Calculated properties

HSE06 on r2SCAN geometries gives an In atom (with a share of the trapped electrons; neighbours O at 2.10, 2.16, 2.16 and 2.58 Å; nearest metal In at 2.75 Å; 3.05 Å from the defect) at interstitial H (charge -1; as a hydroxyl; nearest metals In at 2.6 Å, In at 2.7 Å, In at 2.7 Å, In at 2.9 Å and In at 2.9 Å) in In2O3 in the amorphous phase (remark: such values missed their lab check, which had only other elements; a learned potential made the glass; metals trap two of the electrons, and in HSE06 such forms are almost never as stable as charge +1; includes a lasting rearrangement of the glass) a ¹¹⁵In NMR quadrupolar coupling parameter C_Q of -286 MHz and an electric-field-gradient (EFG) asymmetry η of 0.43.
r²SCAN gives an N vacancy near the interface of Si3N4 on polar Al0.25Ga0.75N surfaces (0.8 Å into the Al0.25Ga0.75N from interface 2, the N face, (000-1), of Al0.25Ga0.75N against Si3N4, total charge +1, reaction: the N vacancy + H2 → 2 H on its cations) (remark: one path at one site in one model; the start was held apart, and is no minimum; the H2 is bound to the site; a doubtful saddle; no saddle lies above both ends; the climb out of an intermediate well exceeds this barrier; more than one step, with one saddle converged; not checked against measurements) a ΔE‡ (forward) of 0.00 eV.
optB88-vdW//rev-vdW-DF2 gives the dissociation of adsorbed CH3C(O)O into adsorbed CH2C(O)O and H on Rh(100) (remark: not checked against measurements) a ΔE of reaction with adsorbates at infinite separation of 0.07 eV.
r2SCAN on r2SCAN+rVV10 geometries predicts that an O atom (in C9H17N2O3Zr; bonded to H and O; accepting an H bond from O, donating an H bond to O) of the adsorbed product of the step O-Zr(C5H5)(NMe2)2* + O3 → O-Zr(C5H5)(NMe2)(NMeCH2-OOOH)* (earlier: ZrCp(NMe2)3 binds at O-H and loses NMe2 as HNMe2) on hydroxylated monoclinic ZrO2(-111) surface (4.5 bridging OH/nm²) (adsorbed at a surface density of 0.75 × 10¹⁴ per cm²) (remark: the product may have lower forms; less sure, as electrons probably drifted into a level that the hole pulls down) has an O Bader charge (core-hole state, incl. hole charge) of -0.39 e and a Bader electrons gained by the adsorbate upon core-hole creation (overestimates the charge transfer) of 0.22.
r²SCAN predicts that an O atom (bonded to 1 In and 2 Ga; 3.84 Å from the defect) at interstitial H (charge -1; as H on metal; nearest metals In at 1.8 Å, Ga at 2.2 Å, Ga at 2.5 Å, Ga at 2.7 Å and In at 2.8 Å) in amorphous InGaZnO_x (In/Ga/Zn molar ratio 1/4/1) (remark: such values missed their lab check; a learned potential made the glass; usually not the lowest form at this charge; includes a lasting rearrangement of the glass) has a ¹⁷O quadrupolar coupling constant C_Q of 4.16 MHz and an electric-field-gradient (EFG) asymmetry η of 0.18.
r2SCAN+rVV10 predicts that CF2 adsorbed on hydroxylated α-Al2O3(1-102), with 4.1 terminal OH and 4.1 bridging OH per nm² (coverage 0.82 per nm², intact) (remark: at best metastable, as a reacted form is lower in r2SCAN+rVV10) has a shortest interfacial C-Al bond, adsorbate C to substrate Al of 2.14 Å, a shortest interfacial C-O bond, adsorbate C to substrate O of 1.51 Å, a min. d(H···F), H-bond with surface O-H as the donor of 2.17 Å and a largest change in C-F bond length on adsorption of 0.070 Å.
r2SCAN-D4/SMD//B3LYP-D4 gives the aqueous cleavage of the Zr-O bond of Zr(OH)3-OZr(OH)3 (a cluster model of ZrO2) by acid hydrolysis with H3O⁺ (2 further explicit waters, etchant at 1 mol/L, hydrolysis) (remark: this method missed its lab check; includes the metal's uptake of water; the metal may hold too few waters; forms with a further bridge, which can be much lower, were left out) a free energy of the pre-reaction complex with respect to the isolated reactants at 25 °C of -85.5 kJ/mol, a G(TS) − ΣG(isolated reactants) for Zr–O bond cleavage at 25 °C of -42.8 kJ/mol and a product-complex free energy at 25 °C, referenced to the free reactants of -50.6 kJ/mol.
HSE06 ΔSCF on r2SCAN+rVV10 geometries predicts that a surface Hf atom (bonded to 6 O, and to O of the adsorbate; 2.0 Å below the adsorbate-free surface's top heavy atom) beside intact adsorbed MoO2Cl2 on hydroxylated monoclinic HfO2(-111) slab carrying 2.3 terminal OH groups, 2.3 bridging OH groups and 2.3 H2O molecules per square nanometer of surface (adsorbed at a surface density of 0.76 × 10¹⁴ per cm²) (remark: its lab check passed, but had no case like this; a bond of the surface opens; less sure for a transition metal in a compound) has a Hf 4f7/2 chemical shift referenced to the substrate's own Hf 4f7/2 line of 0.25 eV.